SrZnO2(001)/FeAs2(010) stack | r²SCAN+rVV10 | ideal work of separation 1.06 J m⁻² | d_min (film–substrate) 1.84 angstrom | interfacial dipole -1.65 eV
Cu(100)/PbSb2O6(11-20) interface | r²SCAN+rVV10 with HSE06 band edges (remark: this method failed a lab check: a barrier's change between two metals on one substrate) | Schottky barrier height for electrons 1.38 eV | Schottky barrier height for holes 1.83 eV
Ga(010)/1L-PtSe2 contact | r²SCAN+rVV10 | unrelaxed work of adhesion 0.878 J m⁻² | interlayer distance 2.38 angstrom | work function Φ of the contact 4.87 eV | shift of the vacuum level caused by the 2D overlayer -0.0196 eV
Sn(100) on ZnO(10−10) (wurtzite structure) | r²SCAN+rVV10 with HSE06 band edges | Schottky barrier height for electrons -0.211 eV
TaC(100)/GeSb2Te4(0001) stack | r²SCAN+rVV10 (remark: this method failed a lab check: work of separation) | ideal work of separation 0.647 J m⁻²
LaSn3(100)/GeSe(100) stack | r²SCAN+rVV10 (remark: this method failed a lab check: work of separation) | ideal work of separation 0.844 J m⁻²
Hf5VC3 [C2/m] | DFT-r2SCAN | shear modulus of elasticity 104 GPa | modulus of elasticity in tension 262 GPa
Co2FeSi(110)/Nb3Al2C(110) stack | r²SCAN+rVV10 | ideal work of separation 3.68 J m⁻² | d_min (film–substrate) 2.00 angstrom | work function difference (film minus the substrate) 0.505 eV
P63/mmc MoSe2(0001) on Fm-3m PbS(100) | r²SCAN+rVV10 | ideal work of separation 0.411 J m⁻² | d_min (film–substrate) 3.60 angstrom | interfacial dipole 0.165 eV
Pmn21 Cu2MgSiSe4(010) on C2/c BiVO4(11-1) | r²SCAN+rVV10 with HSE06 band edges | band offset VBM(film) − VBM(substrate) 1.53 eV | band offset CBM(film) − CBM(substrate) 0.503 eV
SrIn2O4(001)/GaSe(0001) (P63/mmc) heterostructure, coincidence cell 2 | r²SCAN+rVV10 with HSE06 band edges | band offset VBM(film) − VBM(substrate) -1.52 eV | band offset CBM(film) − CBM(substrate) 0.178 eV
GaCdCuS3 [C2221, orthorhombic] | DFT-r2SCAN | calculated bandgap 0.98 eV